Task: estimate the r²SCAN (VASP, relaxed) result for Se replacing Ge at site 2 of an amorphous Ti0.50(Si,Ge)0.50 film in contact with Si0.5Ge0.5 (sample 23, coordination: 3 Ti, 2 Ge, 1 Si).
Answer: segregation energy relative to the bulk -2.01 eV, ΔSBH for electrons -0.0226 eV and extra volume due to the impurity atom -1.01 Å³

Q: What does HSE06+SOC give for Sn for Si in plane 3 (site 1, with 4 Si as neighbours) at a contact of amorphous Ti0.50Si0.50 on Si, wide sample 7?
A: The segregation energy relative to the bulk is 0.115 eV and the ΔSBH for electrons is -0.0637 eV.